Simulation summary

[optB88-vdW] (100) Co5Ti surface in Cmmm, orthorhombic, 3.5 Å thick (remark: doubtful): DOS near EF (about ±0.2 eV) = 1.415 states/eV per atom, spin polarisation near the Fermi level = -61.92 %, largest local spin magnetic moment μ_spin = 1.600 Bohr magnetons
[r²SCAN] CrZr3Hf2N6 in P-3m1, trigonal, Sc_Zr (site 2 of 2), 1 out of 9 (remark: doubtful): total magnetic moment per cell = 6.13 Bohr magnetons
[BEEF-vdW] Ga3AlMg4Te4Se6 in Cm, monoclinic: formation enthalpy = -0.7 eV atom⁻¹
[PBEsol+SOC] FeVTa2 in P4/mmm, tetragonal: net magnetization = 0.1 Bohr magnetons per atom
[vdW-DF-cx] Nb6C3N in R3, rhombohedral, neutral V_C (site 2 of 3), 40 atoms/cell: DOS near EF (about ±0.4 eV) = 0.436 states/eV per atom
[HSE06] tungsten (W) in Pm-3n, cubic: DOS near EF (about ±0.4 eV) = 0.270 states/eV per atom
[PET-MAD-S 1.6 (machine-learned potential)] BaAuZnIn in R3m: cell volume per atom = 28 Å3/atom
[LDA] ScLaH2I4 in C2/m, monoclinic: reciprocal of the direction-averaged inverse hole effective mass = 1.347 m_0
[HSE06] GaIn3Mg2O8 in R-3m, rhombohedral: calculated maximum gap around the Fermi energy = 3.659 eV, calculated HOMO-LUMO gap = 3.659 eV
[PET-OMat-S+D3(BJ) (machine-learned potential)] Sr3SSe2 in P-3m1, trigonal: cell volume per atom = 29 Å3/atom
[PET-OMat-S (machine-learned potential)] Ti4Si2CdSb5 in Amm2, orthorhombic, middle dopant pair: energy change ΔE on forming the pair from isolated defects = 0.033 eV
[MACE-MPA-0 (machine-learned potential)] Co8Nb5Ta3 in Cm, monoclinic: bulk modulus K = 213 GPa